Simulation summary

According to RPBE, a single Ir adatom at a B-type step on Ir(111) with 50% Sn in the edge row, at every other site (remark: the same calculation in r2SCAN+rVV10 missed its lab check on barriers; the adatom is metastable, as it's lower once it enters or rearranges the surface; the added element's arrangement is assumed) has a hopping barrier on the upper terrace of 0.306 eV, a hopping barrier along the step's foot of 0.792 eV, a barrier for descending the step by a hop, from its upper edge of 0.798 eV, a Ehrlich-Schwoebel barrier by a hop (descent saddle less terrace saddle) of 0.420 eV, a barrier for descending the step by exchange, from its upper edge of 0.287 eV and a Ehrlich-Schwoebel barrier by exchange (descent saddle less terrace saddle) of -0.091 eV. At the r2SCAN+rVV10 level, a single Cu adatom at a close-packed step, with Ag in every second site of its edge, of Cu(100) (remark: this method missed its lab check on barriers; the adatom is metastable, as it's lower once it enters or rearranges the surface; the added element's arrangement is assumed) shows a hopping barrier on the upper terrace of 0.623 eV, a hopping barrier along the step's foot of 0.492 eV, a barrier for descending the step by a hop, from its upper edge of 0.907 eV, a Ehrlich-Schwoebel barrier by a hop (descent saddle less terrace saddle) of 0.468 eV, a barrier for descending the step by exchange, from its upper edge of 0.272 eV and a Ehrlich-Schwoebel barrier by exchange (descent saddle less terrace saddle) of -0.167 eV.